First-principles data

| Formula | Case | Method | Remark | Segregation energy from its most stable site in bulk Cu (negative if bound) [eV] |
|---|---|---|---|---|
| H diffusion along the Σ5 (001) twist GB in fcc Cu | - | r2SCAN meta-GGA | this method missed its lab check | -0.19 |
| P diffusion along the coincidence interface of Cu(111) with N-terminated WC-type TaN(0001) | matched at 4:3 surface cells, rotated by 30°, TaN strained by -0.6% and -0.6% | RPBE | the same calculation in r2SCAN missed its lab check; an idealized interface | -0.38 |